[r2SCAN with semicore states] amorphous oxide with a metal composition of In:Ga:Zn = 3:2:1, In atom (bonded to 6 O at 2.16 to 2.29 Å), defect-free, melt-quenched sample 3 (remark: such values missed their lab check, which had only other elements; a learned potential made the glass): quadrupole coupling C_Q of ¹¹⁵In = -185 MHz
[r2SCAN] amorphous In-Zn-O with In:Zn = 5:1, In atom (bonded to 5 O; 3.95 Å from the defect) at an O vacancy (charge +2; the missing O was bonded to 3 In; nearest metals In at 2.3 Å, In at 2.4 Å, In at 2.4 Å, In at 3.2 Å and In at 3.5 Å) (remark: such values missed their lab check, which had only other elements; a learned potential made the glass): quadrupole coupling C_Q of ¹¹⁵In = -250 MHz, field-gradient asymmetry η = 0.84
[HSE06 on r2SCAN geometries] amorphous In-Ga-Zn oxide (In:Ga:Zn = 3:1:1), In atom (bonded to 4 O; to 5 O without the defect; 2.49 Å from the defect) at interstitial H (charge +1; as a hydroxyl; nearest metals In at 2.5 Å, Ga at 2.6 Å, Zn at 2.6 Å, In at 2.6 Å and In at 2.7 Å) (remark: such values missed their lab check, which had only other elements; a learned potential made the glass): quadrupole coupling C_Q of ¹¹⁵In = -350 MHz